Calculated properties

## Ca2Ge4As3P (Pm)
r2SCAN+rVV10 results
bulk modulus: 57 GPa

## RuNi2Cu (P-6m2), (11-20)-plane biaxial strain: +0.5%
r²SCAN results
lowest optical phonon at the zone centre (negative if imaginary): 93.90 cm⁻¹

## CdHgC4N4Se3S (P1)
r2SCANh results
computed smallest direct gap: 3.482 eV

## NaSr2AsO (P4/mmm)
GGA-PBEsol results
bulk modulus: 53 GPa

## BaMgGeSe4 (P4/nbm)
GGA-PBEsol results
volume: 29.9 Å³/atom

## VRuCoSi3 (R3m), +1% biaxial strain in the (0001) plane
r2SCAN+rVV10 results
volume: 14.0 Å³/atom

## Tl4CuAg3S4 (I-42m)
rVV10 results
volume: 23.6 Å³/atom

## 1T-SiTe2, (0001)-plane biaxial strain: +1.2%
r2SCAN+rVV10 results
strain normal to the (0001) plane: -0.891 %